Calculated properties

PET-MAD-S 1.6 (machine-learned potential) gives neutral Mg(La) (13-fold site) in SrMg4La5 intermetallic (P4/mmm) (relative to the pure elements, supercell of 40 atoms) a defect formation energy of 0.16 eV.

PET-OMat-S (machine-learned potential) predicts that a neutral Ti-on-Te antisite (site 2 of 4) in Hf3TiSe4Te4 (P3m1) (36-atom cell, from the pure elements) (remark: doubtful: it includes the strain energy of another functional's geometry) has a defect formation energy of 2.64 eV.